{"compound": "GaCrSnO6", "space_group": "P42nm", "system": "at 300 K", "method": "r²SCAN+U", "cutoff frequency for 50% of the phonon heat transport [1/cm]": 87, "cutoff frequency for 90% of the phonon heat transport [1/cm]": 230}
{"compound": "Ba1 S3 Se1", "space_group": "Pnma", "system": "at 600 K", "method": "r²SCAN+rVV10", "cutoff frequency for 50% of the phonon heat transport [1/cm]": 34, "cutoff frequency for 90% of the phonon heat transport [1/cm]": 113}
{"compound": "Bi1 Ca1 O3", "space_group": "R3", "system": "at 600 K", "method": "DFT-r2SCAN", "cutoff frequency for 50% of the phonon heat transport [1/cm]": 47, "cutoff frequency for 90% of the phonon heat transport [1/cm]": 111}
{"compound": "PbZr3O4F6", "space_group": "Fm-3m", "system": "at 600 K", "method": "DFT-r2SCAN", "cutoff frequency for 50% of the phonon heat transport [1/cm]": 102, "cutoff frequency for 90% of the phonon heat transport [1/cm]": 293}
{"compound": "Ba1 Cu2 O8 V2", "space_group": "I-42d", "system": "at 600 K", "method": "DFT-r2SCAN", "cutoff frequency for 50% of the phonon heat transport [1/cm]": 40, "cutoff frequency for 90% of the phonon heat transport [1/cm]": 242}
{"compound": "Ag1 Ga5 Se8", "space_group": "C2", "system": "at 300 K", "method": "DFT-r2SCAN", "cutoff frequency for 50% of the phonon heat transport [1/cm]": 27, "cutoff frequency for 90% of the phonon heat transport [1/cm]": 71}
{"compound": "chrysoberyl (beryllium aluminium oxide)", "system": "at 300 K", "method": "DFT-r2SCAN", "cutoff frequency for 50% of the phonon heat transport [1/cm]": 166, "cutoff frequency for 90% of the phonon heat transport [1/cm]": 323}
{"compound": "stillwellite-type strontium borophosphate", "system": "at 300 K", "method": "DFT-r2SCAN", "cutoff frequency for 50% of the phonon heat transport [1/cm]": 144, "cutoff frequency for 90% of the phonon heat transport [1/cm]": 643}
{"compound": "GaSbO4", "space_group": "I41md", "system": "at 600 K", "method": "DFT-r2SCAN", "cutoff frequency for 50% of the phonon heat transport [1/cm]": 97, "cutoff frequency for 90% of the phonon heat transport [1/cm]": 230}
{"compound": "Pt1 Sn1 Th1", "space_group": "F-43m", "system": "at 600 K", "method": "DFT-r2SCAN", "cutoff frequency for 50% of the phonon heat transport [1/cm]": 48, "cutoff frequency for 90% of the phonon heat transport [1/cm]": 129}
{"compound": "Cl1 O2 Sb1 Sr1", "space_group": "Cmcm", "system": "at 300 K", "method": "DFT-r2SCAN", "cutoff frequency for 50% of the phonon heat transport [1/cm]": 67, "cutoff frequency for 90% of the phonon heat transport [1/cm]": 367}
{"compound": "Ag2MgMnO4", "space_group": "P2/m", "system": "at 600 K", "method": "r²SCAN+U", "cutoff frequency for 50% of the phonon heat transport [1/cm]": 95, "cutoff frequency for 90% of the phonon heat transport [1/cm]": 315}
{"compound": "zirconium disulphide", "space_group": "R-3m", "system": "at 300 K", "method": "r²SCAN+rVV10", "cutoff frequency for 50% of the phonon heat transport [1/cm]": 50, "cutoff frequency for 90% of the phonon heat transport [1/cm]": 150}
{"compound": "MnPtSbO6", "space_group": "C2/c", "system": "at 600 K", "method": "r²SCAN+U", "cutoff frequency for 50% of the phonon heat transport [1/cm]": 81, "cutoff frequency for 90% of the phonon heat transport [1/cm]": 219}
{"compound": "sodium zinc orthosilicate", "space_group": "Pc", "system": "at 600 K", "method": "DFT-r2SCAN", "cutoff frequency for 50% of the phonon heat transport [1/cm]": 54, "cutoff frequency for 90% of the phonon heat transport [1/cm]": 137}
{"compound": "Mg2 O4 Pd1", "space_group": "Cmmm", "system": "at 300 K", "method": "DFT-r2SCAN", "cutoff frequency for 50% of the phonon heat transport [1/cm]": 135, "cutoff frequency for 90% of the phonon heat transport [1/cm]": 299}
{"compound": "Ca1 Ga4 O7", "space_group": "C2/c", "system": "at 300 K", "method": "DFT-r2SCAN", "cutoff frequency for 50% of the phonon heat transport [1/cm]": 61, "cutoff frequency for 90% of the phonon heat transport [1/cm]": 183}
{"compound": "tungsten(IV) selenide", "space_group": "P-6m2", "system": "at 600 K", "method": "r²SCAN+rVV10", "cutoff frequency for 50% of the phonon heat transport [1/cm]": 70, "cutoff frequency for 90% of the phonon heat transport [1/cm]": 108}
{"compound": "O6 Ru1 Sr1 Te1", "space_group": "P312", "system": "at 300 K", "method": "DFT-r2SCAN", "cutoff frequency for 50% of the phonon heat transport [1/cm]": 67, "cutoff frequency for 90% of the phonon heat transport [1/cm]": 163}
{"compound": "Cr1 In2 O6 Zn1", "space_group": "P1", "system": "at 300 K", "method": "r²SCAN+U", "cutoff frequency for 50% of the phonon heat transport [1/cm]": 54, "cutoff frequency for 90% of the phonon heat transport [1/cm]": 142}
{"compound": "pyrite-type palladium difluoride", "system": "at 300 K", "method": "DFT-r2SCAN", "cutoff frequency for 50% of the phonon heat transport [1/cm]": 75, "cutoff frequency for 90% of the phonon heat transport [1/cm]": 151}
{"compound": "long-period superstructure epsilon-Cu₃Sn", "system": "at 300 K", "method": "DFT-r2SCAN", "cutoff frequency for 50% of the phonon heat transport [1/cm]": 51, "cutoff frequency for 90% of the phonon heat transport [1/cm]": 150}
{"compound": "beta-indium(II) selenide", "system": "at 600 K", "method": "r²SCAN+rVV10", "cutoff frequency for 50% of the phonon heat transport [1/cm]": 38, "cutoff frequency for 90% of the phonon heat transport [1/cm]": 73}
{"compound": "Ag2 B1 Ga1 Se4", "space_group": "I-4", "system": "at 300 K", "method": "DFT-r2SCAN", "cutoff frequency for 50% of the phonon heat transport [1/cm]": 36, "cutoff frequency for 90% of the phonon heat transport [1/cm]": 126}